| Crystal | Space group | Functional | Magnetization M [μB per atom] |
|---|---|---|---|
| ScAlN2 | R-3m | r2SCAN+rVV10 | 0.0 |
| RbMgRu4SiAs3 | I4/mmm | DFT-r2SCAN | 0.0 |
| NiRhZnAl | R3m | DFT-r2SCAN | 0.0 |
| Mn2As2O5 | C2 | r2SCAN+U | 0.0 |
| RbBe2PS | P3m1 | DFT-r2SCAN | 0.0 |
| Sr-Cu-Al compound SrCu2Al | R-3m | DFT-PBE | 0.0 |
| Cs2PdI4 (cesium palladium iodide) | I4/mmm | DFT-r2SCAN | 0.0 |
| SnPO4 | C2 | r2SCAN+rVV10 | 0.0 |
| Cs2RbAg3 | P-3m1 | DFT-r2SCAN | 0.0 |
| KHg4F5 (potassium mercury fluoride) | I4/mmm | DFT-r2SCAN | 0.0 |
| Cs3Cu3Se4 (cesium copper selenide) | Immm | DFT-r2SCAN | 0.0 |
| Li3As | P63/mmc | DFT-PBE | 0.0 |
| BaPa2O6 (barium protactinium oxide) | P63/mmc | DFT-r2SCAN | 0.0 |
| Mn4GeS8 | F-43m | DFT-PBEsol | 0.3 |
| tetragonal trirutile Ta2CrO6 | - | DFT-PBE | 0.0 |
| Tl2V2Cl5F | P4/mmm | r2SCAN+U | 0.0 |